Computed values

We ran transition-state theory on rev-vdW-DF2//r2SCAN+rVV10 (no better than guessing on published processes) on the initial uptake of MoCl5 after the inhibitor butanal (100 Pa; a full layer wherever it stays) on bare (001) face of TiSi₂ in the C54 structure versus a-SiO₂ with an areal OH density of 4.1 nm⁻² (p_precursor = 10 Pa) (remark: this method missed its lab check on sticking probabilities; first steps on ideal surfaces, not a film's selectivity; one patch of a glass that a learned potential made; the slab has a lower form; this approach missed its lab check on selectivity) and found that its log₁₀ of the uptake-rate ratio of TiSi₂(001) to SiO₂ at 250 °C is 2.0.